Computed values

wurtzite Al0.75Sc0.25N with Zn on 4.17% of the cation sites and Hf on 4.17% of the cation sites, stress-free, one quasi-random Al32Sc12Hf2Zn2N48 cell, lowest unconstrained path found for polarization reversal in 48 formula units / r2SCAN+rVV10 (remark: not checked against measurements) / transition-state energy for polarization switching, relative to the initial polar state: 69.2 meV per formula unit
polar Pca2₁ phase of Hf₀.₇₅Zr₀.₂₅O₂ with 12.5 cat.% Ga and compensating vacancies on 3.12% of O sites, stress-free, one quasi-random Hf21Zr7Ga4O62 cell, uniform polarization reversal with the polar and spacer layers swapping roles / DFT (PBEsol) (remark: not checked against measurements) / transition-state energy for polarization switching, relative to the initial polar state: 59.1 meV per formula unit / energy difference between the reversed and initial states at fixed dopant positions: 47.6 meV per formula unit / Ps along c (ΔP/2): 41.1 μC/cm2
polar Pca2₁ phase of Hf₀.₅Zr₀.₅O₂ with 3.12 cat.% Ba and compensating vacancies on 1.56% of O sites, (111) film at -2% biaxial strain, one quasi-random Zr16Hf15BaO63 cell, uniform polarization reversal with oxygen crossing the cation planes, through Pbcm / r2SCAN meta-GGA (remark: not checked against measurements) / transition-state energy for polarization switching, relative to the initial polar state: 136.5 meV per formula unit / energy difference between the reversed and initial states at fixed dopant positions: -4.2 meV per formula unit / Ps along c (ΔP/2): 63.2 μC/cm2
calcium- and titanium-codoped wurtzite AlN, with 16.7% and 16.7% of cation sites occupied, respectively, (0001) film at 0% biaxial strain, one quasi-random Al32Ca8Ti8N48 cell, lowest unconstrained path found for polarization reversal in 48 formula units / DFT-LDA (remark: not checked against measurements) / transition-state energy for polarization switching, relative to the initial polar state: 51.3 meV per formula unit